First-principles data

Within HISS + transition-state theory with a kT/h prefactor, a threefold-coordinated Si atom with one dangling bond and three Si neighbours, near the interface between HfO$_2$ and Si(001) (0.6 Å into the Si from interface 1, the upper (001) face of Si against HfO2, total charge 0, reaction: Si-H → bare Si + H in a nearby bond) (remark: one path at one site in one model; the products have a lower arrangement; the same calculation in HSE06 missed its lab check) is found to have a log10 of the backward rate constant in s⁻¹, including ZPE correction, at 125 °C of 4.8 and a log10 of the backward rate constant in s⁻¹, including ZPE correction, at 400 °C of 8.4.

a 4-atom Mo cluster on bare TiC(100) (lowest flat-lying form) was studied in r2SCAN+rVV10, where its minimum intra-cluster Mo-Mo bond length equals 2.39 Å, its nearest-neighbour distance to surface C equals 1.98 Å, its cluster net charge from Bader analysis equals 0.93 e, its sum of the Hirshfeld spin moments of the cluster atoms equals 1.6 Bohr magnetons and its metal–support adhesion energy of the whole cluster, with the free cluster held in its adsorbed shape (positive if bound) equals 10.74 eV.

Within ωB97M-V//ωB97X-D3(BJ), dissociative electron attachment to gas-phase RuF(CO)$_3$ yielding F⁻ and Ru(CO)$_3$ (remark: not checked against measurements) is found to have a thermodynamic energy threshold E$_{thr}$ at 0 K of 1.04 eV.

CaMg2 in P63/mmc (r2SCAN structure) was studied in PBEsol + Boltzmann transport with a constant mean free path (remark: the same calculation in r2SCAN missed its lab check), where its effective carrier density derived from the magnitude of the averaged Hall coefficient at 295 K equals 2.80 ×10²² cm⁻³ and its Hall-effect mobility at 295 K per nm of carrier mean free path equals 1.46 cm² V⁻¹ s⁻¹.

a single Cu adatom on a 1-ML pseudomorphic Nb overlayer on Ta(110) was studied in PBEsol (remark: not checked against measurements; the added element's arrangement is assumed), where its hopping barrier along the easiest diffusion direction equals 0.288 eV.

The reaction H* + H* → H2(g) (recombinative desorption; both atoms leave one Ge atom) with both atoms from the first of two neighbouring top atoms that aren't dimerised (GeH-H and GeH-H) on H-covered Si(001)-2×1, with its top layer of Ge (2.36 nm² cell) was studied in r2SCAN+rVV10, where its E$_{ZPE}$(TS) − E$_{ZPE}$(initial state) equals -0.11 eV and its ΔZPE of reaction (to separated products) equals -0.14 eV.

Within r2SCAN+rVV10, wurtzite GaN with Zn on 12.5% of the cation sites and compensating vacancies on 4.17% of the N sites (stress-free, one quasi-random Ga42Zn6N46 cell) (remark: not checked against measurements) is found to have a √(C$_{33}$^D/ρ) of 7.70 km s⁻¹.

Within B3LYP-D4/C-PCM, Si–N bond cleavage by H2O, aided by H$_2$PO$_4$⁻(aq), in the Si(OH)$_3$-NH$_2$ cluster model of silicon nitride (3 further explicit waters, etchant at 1 mol/L, associative path) (remark: this method missed its lab check; ωB97M-V's Si-N barriers are far below those from measured etch rates) is found to have a free-energy increase ΔG at 25 °C between the two states identified by ωB97M-V as setting the barrier of 16.6 kJ mol⁻¹.

The reaction P-O + H2 → P-H + H-O of one molecule with one P-O bond in PSG with a cation fraction P/(P + Si) of 1/9 (model Si$_{32}$P$_4$O$_{74}$) (at one 1.58 Å bond picked for a low product, with the attacked P bonded to 4 O, and the leaving O to 1 P and 1 Si at an angle of 147° to the bond) was studied in r2SCAN+rVV10 (remark: the glass is a bond-switching model; the highest of 2 saddles; the H passes by way of another atom; a higher saddle may lie on the way), where its ZPE correction to the barrier measured from the separated reactants (free gas and empty glass) equals 0.12 eV.

Within rev-vdW-DF2, the band of the bend of OH bonded to two Al (the 3rd highest in wavenumber of 3 such; one mode per cell) at the reacting site before the step O-H* + HfCl4 → O-HfCl3* + HCl on hydroxylated (0001) surface of α-Al$_2$O$_3$ at a bridging OH coverage of 15.3 nm⁻² (1.4 nm² cell) (remark: such values missed their lab check in r2SCAN+rVV10; less sure, as it couples to atoms that were held) is found to have a wave number (harmonic) of 747 cm-1.

Within HSE06, C15 NaPt$_2$ (r2SCAN structure) is found to have a ballistic-limit conductance per cross-sectional area, current crossing the (001) plane of 0.573 ×10¹⁵ S/m², a ballistic-limit conductance per cross-sectional area, current crossing the (110) plane of 0.572 ×10¹⁵ S/m² and a ballistic-limit conductance per cross-sectional area, current crossing the (111) plane of 0.526 ×10¹⁵ S/m².

A surface W atom (bonded to 10 W, and to Cl and Ta of the adsorbate; 0.1 Å above the adsorbate-free surface's top heavy atom; one of 3 alike) beside reacted TaCl5 (split into Cl4Ta (on W) and Cl (on W)) on pristine tungsten (110) substrate (coverage 0.88 per nm²) was studied in PBEsol ΔSCF on r2SCAN+rVV10 geometries (remark: its lab check passed, but had no case like this; other products may be lower), where its W 4f7/2 core-level binding energy relative to E$_F$ (calibrated against one experimental peak) equals 31.38 eV and its W 4f7/2 chemical shift referenced to the substrate's own W 4f7/2 line equals -0.01 eV.